First-principles data

[DFT (LDA)] ZnSiN2 [No. 166]: harmonic mean of the directional hole effective masses = 0.669 m_e, Voigt–Reuss–Hill shear modulus = 130.5 GPa, aggregate Young's modulus Y (VRH) = 336.1 GPa, c11 = 569.9 GPa, c12 = 137.4 GPa
[PW91] Ni2Pd [No. 164]: DOS within ~0.2 eV of EF = 1.601 states/eV per atom, Fermi-surface average of vF = 2.629 10⁵ m/s, spin polarization near the Fermi level = -76.03 %, maximum local spin moment = 0.751 Bohr magnetons